Computed values

When Rh(CH₂CHCH₂)₃* → Rh(CH₂CHCH₂)₂(CH₂CHCH)* + H* on Rh(111) with 5.1 × 10¹⁴ H atoms/cm² present beforehand (1.57 nm² surface supercell) is calculated with optB88-vdW//rev-vdW-DF2 (remark: the same calculation in rev-vdW-DF2 missed its lab check on clean surfaces' barriers), the activation barrier relative to the adsorbed reactant is 0.72 eV and the change in transition-state energy from the clean surface, with both energies relative to the gas is -0.01 eV.

When the dissociation of adsorbed RuH(PF₃)₄ into adsorbed Ru(PF₃)₄ and adsorbed H on the Ru/Si-terminated (110) surface of CsCl-type RuSi is calculated with RPBE//rev-vdW-DF2 (remark: only an estimate, as no saddle converged), the activation barrier relative to the adsorbed reactant is 0.83 eV.

We ran r2SCAN+rVV10//rev-vdW-DF2 on the reaction Ru(acac)2(CO)* → Ru(acac)2* + CO* on Ru(10-15) (acac: acetylacetonate) (remark: the same calculation in rev-vdW-DF2 missed its lab check) and found that its activation barrier relative to the adsorbed reactant is 0.01 eV.

We ran r2SCAN+rVV10//rev-vdW-DF2 on scission of a ring bond in cyclo[CCCH(O)CCHCH]*, yielding CCHCHCCCHO*, on Mo(111) (remark: the same calculation in rev-vdW-DF2 missed its lab check) and found that its activation barrier relative to the adsorbed reactant is 0.20 eV.